Computed values

Calculations on YRuZn2 (I4/mmm) with PET-OMat-S (machine-learned potential) yield an elastic stiffness c44 of 50.28 GPa, a polycrystalline Poisson's ratio ν (Hill average) of 0.361, a longitudinal sound speed in the polycrystalline material of 4.360 km/s, an isotropic aggregate V_S of 2.034 km/s and a Θ_D (elastic) of 264.2 K.
Calculations on HgZn4SeTe4 (Cm) with PBEsol yield an isotropic aggregate V_S of 1.883 km/s and a Θ_D (elastic) of 206.8 K.
Calculations on Nb3Si5C8 (P3m1) with r2SCAN yield a mean density of states in a window of roughly ±0.4 eV centred on E_F of 0.329 states/eV per atom.
Calculations on the (11-20) surface of Pt2CuZn (R-3m) (8.3 Å film) with PBEsol yield a WF of 4.85 eV.
Calculations on IrSbTe (P213) with r2SCAN yield a mean atomic volume of 22.3 Å³ per atom.
Calculations on Te substituting for Sb in CsSnSb (P3m1) (1 in 9) with r2SCAN (remark: doubtful) yield a net spin magnetization integrated over the cell of 0.495 Bohr magnetons and a highest spin moment of any atom of 0.042 Bohr magnetons.
Calculations on Sc4InAl3N8 (R3m) with MACE-MPA-0 (machine-learned potential) yield a shear modulus (VRH average) of 139.0 GPa, a VRH Young's modulus of 343.0 GPa, an elastic stiffness c11 of 417.1 GPa, an elastic stiffness c12 of 135.7 GPa, an elastic stiffness c13 of 89.79 GPa and an elastic stiffness c33 of 470.6 GPa.
With HSE06, we obtain for Sr2PtAl (R3m) (remark: doubtful: it includes the strain energy of another functional's geometry) a ΔH_f of -0.70 eV per atom.
Calculations on the (0001) surface of EuHg3 (P63/mmc) (10.1 Å film) with r2SCAN (remark: not the ground state) yield an E_surf of 0.58 J m-2.
With PBEsol, we obtain for RaSr2F6 (I4/mmm) a mean atomic volume of 17.6 Å³ per atom.
With HSE06, we obtain for As substituting for Ti in rock-salt TiC (Fm-3m) (1 in 16) a ΔE_sub of 7.40 eV.
Calculations on the (11-20) surface plane of SrMgCu2Zn2 (P-3m1) (slab thickness = 8.6 Å) with r2SCAN yield a WF of 3.54 eV.